Computed values

4H-silicon carbide, Mg_Si-Mg_Si, 4H polytype, charge +1, spin 5/2, on the hexagonal site of Si and the quasi-cubic site of Si, about Cs symmetry, nucleus: C with 3 Si at 1.84 to 1.85 Å and 1 Mg at 2.11 Å, 3.26 Å from the atom with the most spin | DD-PBE0 on HSE06 geometries | isotropic ¹³C hyperfine coupling constant: 6.33 MHz | ¹³C anisotropic hyperfine parameter b (A∥ = a + 2b): 5.40 MHz | spin density integrated over the atom's Voronoi cell: 0.303 electrons
sapphire (aluminum oxide), C_Al-Mg_Al, charge -1, spin 1/2, about C1 symmetry, nucleus: C with 3 O at 1.37 to 1.41 Å, part of the defect and with the most spin | PBEsol on HSE06 geometries | isotropic ¹³C hyperfine coupling constant: 475 MHz | ¹³C anisotropic hyperfine parameter b (A∥ = a + 2b): 75.8 MHz | spin density integrated over the atom's Voronoi cell: 0.662 electrons
m-hafnia, C_O-Mg_Hf, charge -1, spin 1/2, on the O site with 3 Hf at a mean 2.08 Å, about C1 symmetry, nucleus: C with 1 O at 1.39 Å, 2 Hf at 2.21 to 2.47 Å and 1 Mg at 2.34 Å, part of the defect and with the most spin | DD-PBE0 on HSE06 geometries (remark: this charge is never the stable one) | isotropic ¹³C hyperfine coupling constant: 60.9 MHz | ¹³C anisotropic hyperfine parameter b (A∥ = a + 2b): 59.1 MHz | spin density integrated over the atom's Voronoi cell: 0.643 electrons
monoclinic zirconium dioxide (#14), C_O-Hf_Zr, charge -1, spin 1/2, on the O site with 4 Zr at a mean 2.21 Å, about C1 symmetry, nucleus: C with 3 Zr at 2.17 to 2.27 Å and 1 Hf at 2.23 Å, part of the defect and with the most spin | DFT-HSE06 (remark: this charge is never the stable one) | isotropic ¹³C hyperfine coupling constant: 22.8 MHz | ¹³C anisotropic hyperfine parameter b (A∥ = a + 2b): 58.3 MHz | spin density integrated over the atom's Voronoi cell: 0.695 electrons | net s-electron spin within the atom's projector augmented-wave sphere: 0.015 electrons | p-orbital spin population in the atom's PAW sphere: 0.339 electrons
diamond (carbon), B_C-C_i, charge 0, spin 1/2, about Cs symmetry, nucleus: C with 3 C at 1.25 to 1.44 Å and 1 B at 1.89 Å, part of the defect, 1.25 Å from the atom with the most spin | PBEsol on HSE06 geometries | isotropic ¹³C hyperfine coupling constant: -22.9 MHz | ¹³C anisotropic hyperfine parameter b (A∥ = a + 2b): -4.67 MHz | spin density integrated over the atom's Voronoi cell: -0.002 electrons
wurtzite aluminum nitride (#186), B_Al-C_N, charge 0, spin 1/2, about C1 symmetry, nucleus: C with 1 B at 1.65 Å and 3 Al at 2.00 to 2.10 Å, part of the defect and with the most spin | r2SCAN on HSE06 geometries (remark: in a test radical the isotropic part was over 25% off the all-electron value) | isotropic ¹³C hyperfine coupling constant: 80.5 MHz | ¹³C anisotropic hyperfine parameter b (A∥ = a + 2b): 56.4 MHz
beta-Si3N4 (P63/m), C on Si's site next to Ti on Si's site, charge +1, spin 1/2, about C1 symmetry, nucleus: C with 3 N at 1.36 to 1.39 Å, part of the defect, 2.6 Å from the atom with the most spin | r2SCAN on HSE06 geometries (remark: in a test radical the isotropic part was over 25% off the all-electron value) | isotropic ¹³C hyperfine coupling constant: 0.40 MHz | ¹³C anisotropic hyperfine parameter b (A∥ = a + 2b): 0.86 MHz
HfZrO4 (Pc), C on O's site next to Mg on Hf's site, polar orthorhombic phase, Hf and Zr in alternate (001) planes, charge -1, spin 1/2, on the O site with 2 Hf and 1 Zr at a mean 2.11 Å, about C1 symmetry, nucleus: C with 1 O at 1.40 Å, 1 Hf at 2.21 Å, 2 Zr at 2.31 to 2.54 Å and 1 Mg at 2.33 Å, part of the defect and with the most spin | DFT-HSE06 | isotropic ¹³C hyperfine coupling constant: 48.9 MHz | ¹³C anisotropic hyperfine parameter b (A∥ = a + 2b): 58.3 MHz | spin density integrated over the atom's Voronoi cell: 0.614 electrons | net s-electron spin within the atom's projector augmented-wave sphere: 0.018 electrons | p-orbital spin population in the atom's PAW sphere: 0.314 electrons